Computed values

According to r²SCAN+rVV10, the (101) surface of Ga2GeTe (I-42d) (ending in half a plane of Ga over Te) has an onset of empty surface states below the bulk CB edge of 0.16 eV and a directionally averaged tensile surface stress of 1.9 N/m.
At the r2SCAN level, the (110) alpha-zinc sulfate surface (O termination above O and O) shows an onset of empty surface states below the bulk CB edge of 0.47 eV and a directionally averaged tensile surface stress of 1.3 N/m.